Task: estimate the transition-state theory on optB88-vdW//r2SCAN+rVV10 result for the reaction InMe3 → InMe2* + Me* (InMe3 = trimethylindium) at a full inhibitor layer of (dimethylamino)trimethylsilane (bound by SiMe3(NMe2) → SiC5H14N* + ½ H2; 2.0 per nm²), less one molecule per cell, on clean Mo(110) surface (at a gas pressure of 10 Pa, in a 1.54 nm² simulation cell) (remark: not checked against measurements; an upper limit; with estimated vibrations).
Answer: decadic logarithm of the reaction probability per incident molecule at 250 °C 0.0